[RPBE//rev-vdW-DF2] CH3CH(CH3)NCCH2 adsorbed on Al/Ni-terminated NiAl(110) (remark: the same calculation in rev-vdW-DF2 missed its lab check): chemisorption or physisorption energy (negative if bound) = -0.39 eV, formation energy E_f with respect to gaseous CH₄, NH₃ and H₂ = 6.38 eV
[HSE06-D3//r2SCAN+rVV10] OH adsorbed on bare GaAs(110), coverage 0.74 per nm², intact (remark: the same calculation in r2SCAN+rVV10 missed its lab check): E_slab+ads − E_slab − E_ads,free = -2.49 eV
[RPBE-D3//r2SCAN+rVV10] MgCp2 adsorbed on bare α-quartz SiO2(0001), closed by siloxane bridges, molecularly adsorbed at 0.70 per nm² (remark: not checked against measurements): E_slab+ads − E_slab − E_ads,free = -0.48 eV
[rev-vdW-DF2//r2SCAN+rVV10] OH adsorbed on bare monoclinic HfO2(001), coverage 0.95 per nm², intact (remark: not checked against measurements; the surface is metastable, as it has a lower form; a bond of the surface opens): E_slab+ads − E_slab − E_ads,free = -2.67 eV
[ωB97M-V//r2SCAN+rVV10] N₂H₄(ads) on bare α-phase Al₂O₃(0001), molecularly adsorbed at 0.73 per nm²: E_slab+ads − E_slab − E_ads,free = -1.97 eV
[RPBE-D3//r2SCAN+rVV10] CH3F adsorbed on Si(100)-(2×1), with one H on each dimer atom, coverage 0.85 per nm², intact (remark: not checked against measurements): E_slab+ads − E_slab − E_ads,free = -0.15 eV
[RPBE//rev-vdW-DF2] Si-terminated PtSi(011) slab (axes b < a < c) carrying adsorbed C₂H₂ (remark: the same calculation in rev-vdW-DF2 missed its lab check): chemisorption or physisorption energy (negative if bound) = -1.87 eV, ΔE_form (ref. CH₄(g) and H₂(g)) = 2.67 eV
[HSE06-D3//r2SCAN+rVV10] Hf(NMe2)4 adsorbed on fluorinated rutile TiO2(110), with 5.2 terminal F and 5.2 bridging F per nm², molecularly adsorbed at 0.87 per nm² (remark: not checked against measurements; the program warned about an electronic state; the gap nearly closes, so it's sensitive to the cell and method; depends on the slab's thickness; the surface is metastable, as it has a lower form; at best metastable, as a reacted form is lower in r2SCAN+rVV10): E_slab+ads − E_slab − E_ads,free = -2.17 eV
[r2SCAN+rVV10] Si₂Cl₆ adsorption complex on O-terminated TiN(111), with the O overlayer continuing the N sublattice at 1 ML and one third of its atoms bonded to H, molecularly adsorbed at 1.08 per nm² (remark: not checked against measurements; an idealized termination): E_slab+ads − E_slab − E_ads,free = -0.72 eV
[RPBE//rev-vdW-DF2] MoCl₄ on the (110) surface of molybdenum precovered with 7.1 NH species per nm², 1.12 nm² of surface per periodic cell (remark: the same calculation in rev-vdW-DF2 missed its lab check on clean surfaces; the layer rearranges into a higher form than its reference, and a lower one may exist; it may split as it lands; the layer has a lower arrangement that the search missed; the search may have missed a lower arrangement of the layer): chemisorption or physisorption energy (negative if bound) = -2.55 eV
[optB88-vdW//rev-vdW-DF2] atomic I adsorbate on the Al₃Ti(110) surface with Al termination (remark: the same calculation in rev-vdW-DF2 missed its lab check): chemisorption or physisorption energy (negative if bound) = -2.72 eV, ΔE_form (ref. HI(g) and H₂(g)) = -1.65 eV
[RPBE//rev-vdW-DF2] CH₂CHCCH adsorbate on a Ni/Si-terminated NiSi(010) slab (bulk axes b < a < c) (remark: the same calculation in rev-vdW-DF2 missed its lab check): chemisorption or physisorption energy (negative if bound) = -2.28 eV, ΔE_form (ref. CH₄(g) and H₂(g)) = 4.84 eV
[r2SCAN+rVV10//rev-vdW-DF2] SiH3Cl adsorbed on Si-terminated NiSi2(111) precovered with 3.3 (EtCp) per nm², 1.54 nm² of surface per periodic cell (remark: the same calculation in rev-vdW-DF2 missed its lab check on clean surfaces; the layer has a lower arrangement that the search missed; the search may have missed a lower arrangement of the layer): chemisorption or physisorption energy (negative if bound) = -0.34 eV
[rev-vdW-DF2] AlI3 adsorbed on Al-terminated θ-CuAl2(001) (remark: this method missed its lab check; some starts fell apart, so it may be short-lived): chemisorption or physisorption energy (negative if bound) = -2.18 eV, formation energy w.r.t. Al(s) + HI(g) + H₂(g) = -4.89 eV
[rev-vdW-DF2] Rh(CH₂CHCH₂)₃ on Si-terminated RhSi(011) in the MnP structure, indexed with b < a < c (remark: this method missed its lab check): chemisorption or physisorption energy (negative if bound) = -1.28 eV, formation energy w.r.t. Rh(s) + CH₄(g) + H₂(g) = 9.16 eV
[RPBE//rev-vdW-DF2] N2 adsorbed on Ir(211) precovered with 11.0 F per nm², 1.09 nm² cell (remark: the same calculation in rev-vdW-DF2 missed its lab check on clean surfaces; the layer rearranges into a higher form than its reference, and a lower one may exist): chemisorption or physisorption energy (negative if bound) = 0.64 eV, adsorption energy relative to that on the clean surface (positive = destabilized) = 1.26 eV